CdTiSi2O7 (C2, No. 5)
functional: DFT-r2SCAN
onset of strong absorption (10 per μm): 3.676 eV
reflectance at 589 nm: 11.64 %
refractive index at 589 nm: 2.036
extinction coefficient at 589 nm: 0.000
refractive index at 193 nm: 1.882
extinction coefficient at 193 nm: 0.561

MgCdAgInS4 (Cm, No. 8), under +1.8% shear between [001] and [010]
functional: DFT-r2SCAN
onset of strong absorption (10 per μm): 3.263 eV
reflectance at 589 nm: 18.14 %
refractive index at 589 nm: 2.470
extinction coefficient at 589 nm: 0.168
refractive index at 193 nm: 2.262
extinction coefficient at 193 nm: 1.345

yttrium(III) selenide (P-3m1, No. 164), under +1.5% shear between [1-100] and [0001]
functional: DFT (LDA)
onset of strong absorption (10 per μm): 2.121 eV
reflectance at 589 nm: 34.35 %
refractive index at 589 nm: 3.773
extinction coefficient at 589 nm: 0.453
refractive index at 193 nm: 1.559
extinction coefficient at 193 nm: 2.209

MgAs4O8 (P-1)
functional: DFT-r2SCAN
onset of strong absorption (10 per μm): 3.173 eV
reflectance at 589 nm: 15.07 %
refractive index at 589 nm: 2.267
extinction coefficient at 589 nm: 0.051
refractive index at 193 nm: 2.041
extinction coefficient at 193 nm: 1.152